When the loss of one Cl atom from adsorbed IrCl(CO)3 to the Ir(111) surface, leaving Ir(CO)3* and Cl*, at a zinc precoverage of 15.5 atoms per nm² (surface cell area 1.03 nm²) is calculated with harmonic transition-state theory on RPBE//rev-vdW-DF2 (remark: DFT didn't follow the whole path; may be too fast, as any rise to the separated fragments isn't counted), the log10 of the reaction probability per collision from the gas (300 °C) is -5.9. We ran DFT (r2SCAN) on Sc on Hf's site next to interstitial Cu in monoclinic HfO2 in P21/c (in its lowest form at each charge) (remark: not checked against measurements) and found that its transition level above valence band (+2/+1) is 0.57 eV, its pressure coefficient of the transition level's height above the valence band (+2/+1) is -1 meV/GPa and its pressure coefficient of the transition level's depth below the conduction band (+2/+1) is 7 meV/GPa. When an In atom (neighbours O at 2.02, 2.11, 2.13, 2.15 and 2.29 Å; nearest metal Ga at 2.91 Å; 5.43 Å from the defect) at an O vacancy holding one H (charge 0; as H on metal; the missing O was bonded to 1 In and 2 Ga; nearest metals Ga at 1.7 Å, Ga at 1.9 Å, In at 2.4 Å, Ga at 3.4 Å and Zn at 3.5 Å) in amorphous In-Ga-Zn oxide (In:Ga:Zn = 1:4:1) is calculated with LAK on r2SCAN geometries (remark: not checked against measurements; a learned potential made the glass; it may ionize in a larger cell; the isotropic part lacks core polarization; this form is never the stable one in HSE06), the isotropic ¹¹⁵In hyperfine coupling is 173 MHz, the principal ¹¹⁵In hyperfine value (smallest in size) is 170 MHz, the principal ¹¹⁵In hyperfine value (middle in size) is 170 MHz and the principal ¹¹⁵In hyperfine value (largest in size) is 178 MHz. We ran RPBE//r2SCAN+rVV10 on the reaction Sn* + 4 F* + 2 CO(g) → Sn vacancy + SnF4(CO)2(g) at a top Sn atom (originally bonded to 6 F) on SnF4(001) slab (1.65 nm² surface cell) (remark: not checked against measurements) and found that its overall reaction energy per atom removed is 1.38 eV. We ran DFT (r2SCAN) on Mg on an Al site at the Σ5 (310)[001] symmetric tilt grain boundary of θ-phase CuAl2 (Al substitutional site, 2.2 Å off the boundary plane, 1 solute/0.91 nm²) (remark: not checked against measurements) and found that its segregation energy from a substitutional site in bulk CuAl2 (negative if bound) is -0.09 eV. When La_Hf–La_Zr in ZrHfO4 in Pc (ordered alloy, ground-state structure in each charge state) is calculated with hybrid DFT (HSE06) (remark: not checked against measurements), the lowest principal value of the elastic dipole (positive if it expands the crystal) (charge 0) is 30.8 eV, the middle principal value of the elastic dipole (positive if it expands the crystal) (charge 0) is 40.8 eV and the highest principal value of the elastic dipole (positive if it expands the crystal) (charge 0) is 47.7 eV. When an N dangling bond (backed by two Si) with added F near the interface of Si3N4 on Si(001) (1.4 Å into the amorphous Si3N4 from interface 2) is calculated with hybrid DFT (HSE06) (remark: one site in one model; the site was built around H, so may be tight; a lower structure may be missing; not checked against measurements), the binding energy (positive if bound) relative to a free F atom (charge 0 before and after) is 2.54 eV, the binding energy (positive if bound) relative to a free F atom (Fermi level at the VBM of Si) is 2.22 eV, the binding energy (positive if bound) relative to a free F atom (Fermi level at mid-gap of Si) is 1.66 eV and the binding energy (positive if bound) relative to a free F atom (Fermi level at the CBM of Si) is 1.10 eV. We ran ωB97M-V//r2SCAN+rVV10 on the etch step (*NH)3SiF + HF(g) + HF(g) → (*NH)2SiF2 + *NH2 + HF(g) (HF breaking the Si-N back bond, with a second HF as the proton's relay; NH in place of three of the site's O neighbours) on α-cristobalite SiO2(101) with 4.9 single Si-OH groups per nm² (1.63 nm² surface cell) (remark: r2SCAN+rVV10 missed its lab check on barriers; a higher saddle may lie on the way; the saddle covers only a later part of the step; the saddle covers only part of the step) and found that its reverse barrier (from the adsorbed products) is 0.38 eV.